Within r2SCAN+rVV10, the etch step *ZrF + HF(g) → *ZrF-F + H (on 1 O) (HF splitting its H-F bond; once the site has reacted with 1 HF) on bare monoclinic ZrO2(-111) (1.33 nm² cell) (remark: the saddle covers only a later part of the step) is found to have a TS Bader partial charge on the reacting Zr atom of 2.73 e, a TS Bader partial charge on the reacting O atom of -1.31 e, a TS Bader partial charge on the reacting F atom of -0.77 e and a TS Bader partial charge on the reacting H atom of 0.62 e.